At the GFN1-xTB (tight binding) level, Si2CGe (R3m, No. 160) (biaxial ε∥ = +1.5%, (0001) plane) shows a volume of 18.0 Å³ per atom.
At the SevenNet-0+D3(BJ) (machine-learned potential) level, Mo4Se7Te (Pm, No. 6) shows a lowest optical phonon at the zone centre (negative if imaginary) of 15.96 cm⁻¹.
According to GFN1-xTB (tight binding), Cu (Fm-3m) (+1% uniaxial strain along [111]) has an energy relative to the unstrained cell of 0.189 meV/atom and a uniaxial stress, positive in tension of 0.496 GPa.
According to SevenNet-0 (machine-learned potential), Sn3Ge3Si2 (P3m1, No. 156) (biaxial ε∥ = -1%, (11-20) plane) has a volume of 27.1 Å³ per atom.